[PBEsol] InAu2Ag6 [Immm]: density of states within about 0.2 eV of the Fermi level = 0.274 states/eV per atom
[PBEsol] Ga3Ni7 [C2/m]: density of states within about 0.2 eV of the Fermi level = 0.730 states/eV per atom, shear modulus (Hill average) = 76.95 GPa, Young's modulus (Hill average) = 204.6 GPa, Poisson's ratio (Hill average) = 0.330, longitudinal speed of sound in a polycrystal = 5.728 km/s, transverse speed of sound in a polycrystal = 2.888 km/s
[r2SCAN] HgNi2Co [P4/mmm], in the unit cell of CoNi2Zn: density of states within about 0.2 eV of the Fermi level = 0.678 states/eV per atom, mean Fermi velocity = 3.623 10⁵ m/s, spin polarisation near the Fermi level = -63.54 %, shear modulus (Hill average) = 109.3 GPa, Young's modulus (Hill average) = 297.8 GPa, elastic constant C11 = 624.3 GPa
[PBEsol] Ta5Mn4Ni [P4/mmm], at 12 GPa: density of states within about 0.2 eV of the Fermi level = 0.552 states/eV per atom
[HSE06] Hf3Zr3NiSb2 [P-62m]: density of states within about 0.2 eV of the Fermi level = 0.471 states/eV per atom
[N12] In5AuSc [P4/mmm]: density of states within about 0.2 eV of the Fermi level = 0.451 states/eV per atom
[r2SCAN] GaLa2Te [P4/mmm]: density of states within about 0.2 eV of the Fermi level = 0.791 states/eV per atom, mean Fermi velocity = 3.463 10⁵ m/s, shear modulus (Hill average) = 19.75 GPa, Young's modulus (Hill average) = 52.71 GPa, energy relative to the Cmcm structure = 68.75 meV/atom, Poisson's ratio (Hill average) = 0.335
[LDA] Al6Cu2CaSr [Amm2]: density of states within about 0.2 eV of the Fermi level = 0.372 states/eV per atom